Hf2NbC3 (P-3m1), +1.6% uniaxial strain along [0001], other dimensions held; r2SCAN meta-GGA; density of electronic states g(E) within roughly 0.2 eV on either side of the Fermi level: 0.250 states/eV per atom; strain energy Es: 5.158 meV/atom; uniaxial stress σ (positive in tension): 8.311 GPa